Calculated properties

Task: estimate the r2SCAN meta-GGA result for tetragonal YHfSb (yttrium hafnium antimonide) in P4/nmm, no. 129.
Answer: density 8.61 g/cm³, cohesive energy 5.19 eV/atom and states at Fermi level 0.789 per eV per atom

Task: estimate the r2SCAN meta-GGA result for hexagonal Hf4InPb2N2 (hafnium indium lead nitride) in P6_3/mmc, no. 194.
Answer: density 12.09 g/cm³, cohesive energy 5.71 eV/atom and states at Fermi level 0.404 per eV per atom